SiO2 (amorphous, 4.1 surface OH per nm²), adsorbed product of the step O-H* + (O)2ZrCl2* → (O)3ZrCl* + HCl (earlier: ZrCl4 binds at O-H and loses Cl as HCl, then the grafted group loses Cl as HCl to another O-H), θ = 0.69 nm⁻² by r²SCAN on r²SCAN+rVV10 geometries (remark: one small patch, and a learned potential made the glass; the surface is metastable, as it has a lower form; the product may have lower forms) => shift of the vacuum level by the adsorbate (relative to the adsorbate-free surface) 0.08 eV